DFT results

Calculations on a bismuth substitutional on selenium in a sheet of ZrSeTe (site fraction 1/12) with LDA (remark: doubtful: it includes the strain energy of another functional's geometry) yield an energy of substitution of 2.1 eV.

Calculations on a phosphorus substitutional on carbon (site 1 of 2) in GeSi11C2 (R3m) (site fraction 1/6) with HSE06 yield an energy of substitution of -2.1 eV.